{"formula": "Ti2GeN", "sg": "#194", "xc": "SevenNet-l3i5 (machine-learned potential)", "elastic tensor component C44 [GPa]": 64.96, "Poisson's ratio νH in the Hill approximation": 0.304, "longitudinal sound velocity vl (polycrystalline) [km s⁻¹]": 6.636, "S-wave velocity of the polycrystalline material [km s⁻¹]": 3.518, "Debye temperature ΘD from the average sound velocity [K]": 498.8}
{"formula": "In2Ga3As4Sb", "sg": "#119", "xc": "PET-MAD-S 1.6 (machine-learned potential)", "elastic tensor component C44 [GPa]": 38.07, "Poisson's ratio νH in the Hill approximation": 0.271, "estimated Vickers hardness (empirical correlation) [GPa]": 4.614, "longitudinal sound velocity vl (polycrystalline) [km s⁻¹]": 4.218, "S-wave velocity of the polycrystalline material [km s⁻¹]": 2.365, "Debye temperature ΘD from the average sound velocity [K]": 264.0}
{"formula": "Mg2CdHg4S7", "sg": "#160", "xc": "PET-OMat-S+D3(BJ) (machine-learned potential)", "elastic tensor component C44 [GPa]": 13.55, "Poisson's ratio νH in the Hill approximation": 0.373, "longitudinal sound velocity vl (polycrystalline) [km s⁻¹]": 3.669, "S-wave velocity of the polycrystalline material [km s⁻¹]": 1.651, "Debye temperature ΘD from the average sound velocity [K]": 190.3}
{"formula": "Ca3La2", "sg": "R-3m", "xc": "PET-OMat-S (machine-learned potential)", "elastic tensor component C44 [GPa]": 7.20, "Poisson's ratio νH in the Hill approximation": 0.303, "longitudinal sound velocity vl (polycrystalline) [km s⁻¹]": 3.137, "S-wave velocity of the polycrystalline material [km s⁻¹]": 1.667, "Debye temperature ΘD from the average sound velocity [K]": 161.9}
{"formula": "Mg6ZnO7", "sg": "#166", "xc": "PET-OMat-S (machine-learned potential)", "elastic tensor component C44 [GPa]": 87.25, "Poisson's ratio νH in the Hill approximation": 0.229, "longitudinal sound velocity vl (polycrystalline) [km s⁻¹]": 8.577, "S-wave velocity of the polycrystalline material [km s⁻¹]": 5.084, "Debye temperature ΘD from the average sound velocity [K]": 785.4}
{"formula": "LaIrZn", "sg": "#187", "xc": "HSE", "elastic tensor component C44 [GPa]": 25.99}
{"formula": "HfRhCuSi2", "sg": "#119", "xc": "MACE-MPA-0 (machine-learned potential)", "elastic tensor component C44 [GPa]": 69.54, "Poisson's ratio νH in the Hill approximation": 0.329, "longitudinal sound velocity vl (polycrystalline) [km s⁻¹]": 5.325, "S-wave velocity of the polycrystalline material [km s⁻¹]": 2.691, "Debye temperature ΘD from the average sound velocity [K]": 366.8}
{"formula": "Mg3BN3", "sg": "#123", "xc": "MACE-MPA-0 (machine-learned potential)", "elastic tensor component C44 [GPa]": 33.63, "Poisson's ratio νH in the Hill approximation": 0.269}
{"formula": "Zn3Cd3Se2Te4", "sg": "#156", "xc": "PET-MAD-S 1.6 (machine-learned potential)", "elastic tensor component C44 [GPa]": 14.75, "Poisson's ratio νH in the Hill approximation": 0.322, "longitudinal sound velocity vl (polycrystalline) [km s⁻¹]": 3.474, "S-wave velocity of the polycrystalline material [km s⁻¹]": 1.782, "Debye temperature ΘD from the average sound velocity [K]": 191.7}
{"formula": "CsRbMg2P2", "sg": "#99", "xc": "PET-MAD-S 1.6 (machine-learned potential)", "elastic tensor component C44 [GPa]": 14.75, "Poisson's ratio νH in the Hill approximation": 0.179, "longitudinal sound velocity vl (polycrystalline) [km s⁻¹]": 3.929, "S-wave velocity of the polycrystalline material [km s⁻¹]": 2.456, "Debye temperature ΘD from the average sound velocity [K]": 265.4}
{"formula": "Al2CO", "sg": "#122", "xc": "SevenNet-0 (machine-learned potential)", "elastic tensor component C44 [GPa]": 77.70, "Poisson's ratio νH in the Hill approximation": 0.335}
{"formula": "KNaCaSn", "sg": "#216", "xc": "GGA-PBEsol", "elastic tensor component C44 [GPa]": 18.67, "Poisson's ratio νH in the Hill approximation": 0.207, "longitudinal sound velocity vl (polycrystalline) [km s⁻¹]": 3.790, "S-wave velocity of the polycrystalline material [km s⁻¹]": 2.303, "Debye temperature ΘD from the average sound velocity [K]": 244.0}
{"formula": "SrPbCu2As2", "sg": "#164", "xc": "HSE12", "elastic tensor component C44 [GPa]": 35.21, "Poisson's ratio νH in the Hill approximation": 0.252, "longitudinal sound velocity vl (polycrystalline) [km s⁻¹]": 4.003, "S-wave velocity of the polycrystalline material [km s⁻¹]": 2.305, "Debye temperature ΘD from the average sound velocity [K]": 271.8}
{"formula": "Sc2Al2BiSb", "sg": "#107", "xc": "PET-OMat-S (machine-learned potential)", "elastic tensor component C44 [GPa]": 7.71, "Poisson's ratio νH in the Hill approximation": 0.371, "longitudinal sound velocity vl (polycrystalline) [km s⁻¹]": 3.766, "S-wave velocity of the polycrystalline material [km s⁻¹]": 1.706, "Debye temperature ΘD from the average sound velocity [K]": 202.1}
{"formula": "RbCl3", "sg": "#166", "xc": "MACE-MPA-0+D3(BJ) (machine-learned potential)", "elastic tensor component C44 [GPa]": 2.18, "Poisson's ratio νH in the Hill approximation": 0.396, "longitudinal sound velocity vl (polycrystalline) [km s⁻¹]": 2.948, "S-wave velocity of the polycrystalline material [km s⁻¹]": 1.226, "Debye temperature ΘD from the average sound velocity [K]": 116.5}
{"formula": "ZnSnBi2", "sg": "#160", "xc": "PET-MAD-S 1.6 (machine-learned potential)", "elastic tensor component C44 [GPa]": 13.31, "Poisson's ratio νH in the Hill approximation": 0.299, "longitudinal sound velocity vl (polycrystalline) [km s⁻¹]": 2.846, "S-wave velocity of the polycrystalline material [km s⁻¹]": 1.523, "Debye temperature ΘD from the average sound velocity [K]": 155.3}
{"formula": "ZrSn3S6Se2", "sg": "#166", "xc": "PET-MAD-S 1.6 (machine-learned potential)", "elastic tensor component C44 [GPa]": 24.28, "Poisson's ratio νH in the Hill approximation": 0.251, "longitudinal sound velocity vl (polycrystalline) [km s⁻¹]": 4.134, "S-wave velocity of the polycrystalline material [km s⁻¹]": 2.385, "Debye temperature ΘD from the average sound velocity [K]": 270.7}
{"formula": "LaNi2Ag3", "sg": "#191", "xc": "SevenNet-l3i5 (machine-learned potential)", "elastic tensor component C44 [GPa]": 42.83, "Poisson's ratio νH in the Hill approximation": 0.315, "longitudinal sound velocity vl (polycrystalline) [km s⁻¹]": 4.053, "S-wave velocity of the polycrystalline material [km s⁻¹]": 2.109, "Debye temperature ΘD from the average sound velocity [K]": 265.4}
{"formula": "CaAg4Sb2", "sg": "#166", "xc": "MACE-MPA-0 (machine-learned potential)", "elastic tensor component C44 [GPa]": 11.14, "Poisson's ratio νH in the Hill approximation": 0.394, "longitudinal sound velocity vl (polycrystalline) [km s⁻¹]": 2.944, "S-wave velocity of the polycrystalline material [km s⁻¹]": 1.230, "Debye temperature ΘD from the average sound velocity [K]": 146.1}
{"formula": "TaSi5C6", "sg": "#156", "xc": "GFN1-xTB (tight binding)", "remark": "doubtful: the cell is unstable against strain in DFT", "elastic tensor component C44 [GPa]": 74.57, "Poisson's ratio νH in the Hill approximation": 0.271, "longitudinal sound velocity vl (polycrystalline) [km s⁻¹]": 8.336, "S-wave velocity of the polycrystalline material [km s⁻¹]": 4.672, "Debye temperature ΘD from the average sound velocity [K]": 681.8}
{"formula": "TaVNbRu", "sg": "#99", "xc": "MACE-MPA-0 (machine-learned potential)", "elastic tensor component C44 [GPa]": 51.88, "Poisson's ratio νH in the Hill approximation": 0.360, "longitudinal sound velocity vl (polycrystalline) [km s⁻¹]": 5.380, "S-wave velocity of the polycrystalline material [km s⁻¹]": 2.513, "Debye temperature ΘD from the average sound velocity [K]": 334.5}
{"formula": "CaMg2BiAs", "sg": "#156", "xc": "PET-OMAD-S (machine-learned potential)", "elastic tensor component C44 [GPa]": 31.70, "Poisson's ratio νH in the Hill approximation": 0.238, "longitudinal sound velocity vl (polycrystalline) [km s⁻¹]": 4.041, "S-wave velocity of the polycrystalline material [km s⁻¹]": 2.370, "Debye temperature ΘD from the average sound velocity [K]": 263.7}
{"formula": "CaAuZn2Si", "sg": "#107", "xc": "MACE-MPA-0 (machine-learned potential)", "elastic tensor component C44 [GPa]": 36.71, "Poisson's ratio νH in the Hill approximation": 0.312, "longitudinal sound velocity vl (polycrystalline) [km s⁻¹]": 4.032, "S-wave velocity of the polycrystalline material [km s⁻¹]": 2.106, "Debye temperature ΘD from the average sound velocity [K]": 262.4}
{"formula": "Ti5VCN5", "sg": "P3m1", "xc": "SevenNet-0 (machine-learned potential)", "elastic tensor component C44 [GPa]": 143.8, "Poisson's ratio νH in the Hill approximation": 0.300, "longitudinal sound velocity vl (polycrystalline) [km s⁻¹]": 8.904, "S-wave velocity of the polycrystalline material [km s⁻¹]": 4.755, "Debye temperature ΘD from the average sound velocity [K]": 742.8}